Computed values

Al$_2$CuNi (11$\bar{2}$0) (#160), thickness t = 4.1 Å; HSE06 hybrid DFT; theoretical energy gap 0.00 eV
Y$_2$Si$_2$O$_7$ (#11), Nb substitutional on Si (site 2 of 2), substituted fraction x = 1/8; OFR2; theoretical widest gap in the density of states around E$_F$ 3.186 eV; theoretical HOMO-LUMO gap 1.057 eV
BiMoO$_4$ (#30); DFT (PBEsol) (remark: doubtful: the average over energy may be far from the value at the Fermi level itself, and can even change the other way); mean density of states in a window of roughly ±0.4 eV centred on E$_F$ 0.347 states/eV per atom
Co3Ni3In2 (Fmmm); DFT (PBEsol); volume per atom 12.5 Å3/atom
Hf3Si2 (P4/mbm), Bi substituting for Si, 1 in 12; optB86b-vdW; mean density of states in a window of roughly ±0.4 eV centred on E$_F$ 0.645 states/eV per atom
Ca$_3$Sr$_2$Ba$_2$ (100) (#2), thickness t = 7.7 Å; r2SCAN+SOC (remark: doubtful: it includes the strain energy of another functional's geometry); γ$_{surf}$ 0.47 J/m²
Cu$_2$TeSe$_3$ (#9); DFT (PBEsol) (remark: without LO-TO splitting); highest phonon wavenumber at q = 0 (without LO–TO splitting) 211 cm^-1
4H(a)-TaSe$_2$, Ru substitutional on Ta (site 1 of 3), substituted fraction x = 1/16; rVV10 (remark: doubtful: the cells may differ in a second way, such as a distortion that only some of them made, so their differences needn't come from the stated change); energy of substitution 0.62 eV
KCr3O8 (P-1), neutral O vacancy (site 2 of 3), 36-atom cell; optB88-vdW; cell spin magnetic moment 11 Bohr magnetons; maximum site-projected spin moment 2.566 Bohr magnetons
cubic SnWO$_4$, In substitutional on Sn, substituted fraction x = 1/4; PBE0; theoretical HOMO-LUMO gap 2.300 eV; cell spin magnetic moment 1 Bohr magnetons; maximum site-projected spin moment 0.484 Bohr magnetons
GeGa4Se7 (Pc), As substituting for Se (site 2 of 7), 1 in 28; r2SCAN meta-GGA; cell spin magnetic moment 1 Bohr magnetons; maximum site-projected spin moment 0.365 Bohr magnetons
ZrSrSe$_3$ (#62); r2SCAN meta-GGA; a-axis length 9.034 Å; unit-cell edge length b 3.990 Å; lattice parameter c 14.57 Å; crystal density 5.256 g/cm³; average nearest-neighbor distance ⟨d$_{NN}$⟩ 2.759 Å; mean bond length at the Sr site for 8-fold coordination 3.257 Å
Zr$_4$CN$_3$ (11$\bar{2}$0) (#164), thickness t = 8.0 Å; DFT-LDA; workfunction 3.74 eV
ZnMgSi$_2$O$_6$ (#15); DFT-LDA; theoretical energy gap 4.16 eV
PtPd3Te8 (P-3m1); r2SCAN meta-GGA; mean density of states in a window of roughly ±0.4 eV centred on E$_F$ 0.445 states/eV per atom
V4Rh (C2/m), (010) surface, 4.1 Å film; r2SCAN+SOC; workfunction 4.51 eV
Rh2MoWO10 (Pmm2); AM05 (remark: doubtful); net magnetization 0.05 Bohr magnetons per atom
Zr6CoSn2 (P-62m), Hf substituting for Zr (13-fold site), 1 in 18; MACE-MPA-0 (machine-learned potential); energy of substitution 0.26 eV
VTiGe (001) (#129), thickness t = 7.0 Å; r2SCAN+D3(BJ); mean density of states in a window of roughly ±0.2 eV centred on E$_F$ 0.819 states/eV per atom; DOS spin polarization near E$_F$ 51.02 %; maximum site-projected spin moment 0.915 Bohr magnetons
V2CrS6 (C2/m), sheet, 2 layers; GAM; theoretical energy gap 0.00 eV
VTl$_2$F$_6$ (#225), neutral vanadium vacancy defect, 36-atom supercell; r2SCAN meta-GGA; average outward relaxation of the first-neighbor shell around the defect 0.338 Å; displacement d$_{max}$ of the most displaced host atom 0.616 Å
Mo$_4$S$_2$Se$_5$Te (#156), neutral Mo-on-Se antisite defect (site 3 of 5), 36-atom supercell; r2SCAN meta-GGA (remark: doubtful: the moment doesn't fit the electron count, so bands are partly filled on this k-mesh); cell spin magnetic moment 1.618 Bohr magnetons; maximum site-projected spin moment 1.262 Bohr magnetons
delafossite InAgO$_2$ (#166), Ga substitutional on Ag, substituted fraction x = 1/7; DFT (PBEsol); energy of substitution -0.81 eV
MnTiS$_4$ (#10); r2SCAN+rVV10; volume per atom 19.2 Å3/atom